First-principles data

YRh2Sn (space group No. 139), +1.5% shear strain between [110] and [001] by GGA-PBEsol -> density of states within about 0.2 eV of the Fermi energy 0.377 states/eV per atom, mean Fermi speed 5.559 10⁵ m/s, E(ε) − E(0) 0.880 meV per atom, τ_shear 1.056 GPa